Formula & Space group & System & Theory & Remark & Result \\
\hline
Lu$_3$InC & Pm-3m, cubic & - & r²SCAN & - & mean linear thermal expansion coefficient at 300 K within the full quasi-harmonic approximation (r2SCAN) 8.2 ppm/°C; absolute ratio of negative- to positive-Grüneisen mode contributions to thermal expansion at 300 K, calculated with r²SCAN 0.00 % \\
CrRuTe$_3$ & Pmn2$_1$, orthorhombic & - & r2SCAN+rVV10 & the magnetic order is undecided & largest site-resolved magnetic moment 3.78 μ_B; magnetisation μ$_{0M}$ 0.40 T; magnitude of the spin polarisation P at the Fermi energy 72 %; E(lowest non-FM order) − E(FM) 0.0 meV per magnetic atom \\
RuWO$_4$N & Cc, monoclinic & - & r2SCAN+rVV10 & - & atomic volume 11.2 Å³/atom \\
(210) V$_2$Fe$_4$BeSi surface & P4/mmm, tetragonal & spin-unpolarized & GGA-PBEsol & - & specific surface energy 3.69 J m-2 \\
Ba$_3$(BO$_3$)Br$_3$ & P-1, triclinic & - & r2SCAN+rVV10 & - & ΔH$_f$ -2.87 eV/atom \\
NiPd$_2$O$_3$ & R-3m, rhombohedral & - & r2SCAN+U & - & atomic volume 11.7 Å³/atom \\
HfV4O6 & Pnma & - & HSE & - & calculated bandgap energy 3.39 eV \\
Hf$_2$SnO$_6$ & Pbcn, orthorhombic & - & r2SCAN+rVV10 & - & mass density 8.76 g/cm3; energy above the convex hull of competing phases 44 meV/atom; atomisation energy per atom 6.95 eV/atom \\
(110) BaGeSb$_2$ surface & I-42d, tetragonal & - & r²SCAN & - & ionization potential 3.91 eV \\
PbFe$_2$TeO$_6$ & Cmc2$_1$, orthorhombic & - & HSE & - & HSE06-calculated average altermagnetic (AM) splitting of opposite-spin bands 0.015 eV \\
Cs$_2$VO(SO$_4$)$_2$ & Cc, monoclinic & - & r2SCAN+U+rVV10 & - & atomic volume 16.3 Å³/atom \\
Gd$_2$Zn$_2$O$_5$ & R-3m, rhombohedral & - & r²SCAN & - & ΔH$_f$ -2.53 eV/atom \\
MgCN$_2$ & R-3m, rhombohedral & - & derived from DFT (r2SCAN) & - & starting DFT (r2SCAN) gap for G0W0 4.29 eV \\
Zn$_4$SnGe$_4$As$_6$Te & F-43m, cubic & - & r²SCAN & - & ΔH$_f$ -0.20 eV/atom \\
NiFe$_2$O$_4$ & C2/m, monoclinic & - & r2SCAN+U & - & calculated direct band gap 1.62 eV \\
In$_2$HfO$_5$ & P-3m1, trigonal & - & r²SCAN & - & ΔH$_f$ -2.34 eV/atom \\
FeNi$_2$Au & P4/mmm, tetragonal & - & r²SCAN & - & mass density 12.09 g/cm3; energy above the convex hull of competing phases 111 meV/atom; atomisation energy per atom 4.33 eV/atom; N(E$_F$) 0.61 per eV per atom \\
Li$_2$Ti$_2$VN$_5$ & Cc, monoclinic & - & r²SCAN & - & atomic volume 10.7 Å³/atom \\
Lu$_8$Cu$_4$Mn$_3$FeO$_{20}$ & Pm, monoclinic & - & r2SCAN+U & - & compression modulus 149 GPa \\
AlTaO4 & C2/m & - & GW (G₀W₀@r2SCAN) & - & calculated bandgap energy 6.71 eV \\
(001) Mg$_{30}$CoAlO$_{32}$ surface & P4/mmm, tetragonal & - & r2SCAN+U & may be polar & specific surface energy 1.15 J m-2 \\
Cu5SeS4 & R-3m & - & r2SCAN+rVV10 & - & mass density 5.09 g/cm3; energy above the convex hull of competing phases 14 meV/atom; atomisation energy per atom 3.83 eV/atom; N(E$_F$) 0.42 per eV per atom \\
VCrAl & P-3m1, trigonal & double counting: fixed, bands: r2scan, kelvin: 600 & r2SCAN+DMFT at 600 K with a fixed double counting & - & magnetic-ion contribution to the states at the poorer edge of the DMFT gap (0 if there is no gap or a wide band sets it) 0.00 % \\
UNb$_3$ & P2/m, monoclinic & - & r²SCAN & - & mass density 11.53 g/cm3; energy above the convex hull of competing phases -5 meV/atom; atomisation energy per atom 6.20 eV/atom; N(E$_F$) 1.25 per eV per atom \\